[DFT-HSE06] GaGePb in R-3m: density of states within about 0.2 eV of the Fermi level = 0.272 states/eV per atom
[rSCAN] Ba2AgAu4Bi3 in P-4m2: density of states within about 0.2 eV of the Fermi level = 0.300 states/eV per atom
[OFR2] ditantalum silicide in No. 140: density of states within about 0.2 eV of the Fermi level = 0.545 states/eV per atom
[TM] YPtAu2 in No. 123: density of states within about 0.2 eV of the Fermi level = 0.660 states/eV per atom, mean Fermi velocity = 4.706 10⁵ m/s
[r²SCAN+rVV10] Ba2NiAuAs2 in No. 187: density of states within about 0.2 eV of the Fermi level = 0.560 states/eV per atom
[DFT-PBEsol] MgLaAg2Al in No. 119: density of states within about 0.2 eV of the Fermi level = 0.798 states/eV per atom
[DFT-PBEsol] A15 V3Ge: density of states within about 0.2 eV of the Fermi level = 1.534 states/eV per atom
[DFT-HSE06] BaRhAs2 in No. 166: density of states within about 0.2 eV of the Fermi level = 0.315 states/eV per atom, mean Fermi velocity = 5.974 10⁵ m/s
[DFT (LDA)] TiTa4 in No. 166: density of states within about 0.2 eV of the Fermi level = 1.498 states/eV per atom
[r²SCAN+SOC] Hf2Mo2CN2 in No. 44: density of states within about 0.2 eV of the Fermi level = 0.440 states/eV per atom
[r²SCAN-L] ScSnTe in P4/nmm, at 2 GPa: density of states within about 0.2 eV of the Fermi level = 0.487 states/eV per atom
[SCAN+rVV10] SrNi2Al in No. 166: density of states within about 0.2 eV of the Fermi level = 0.538 states/eV per atom, mean Fermi velocity = 4.439 10⁵ m/s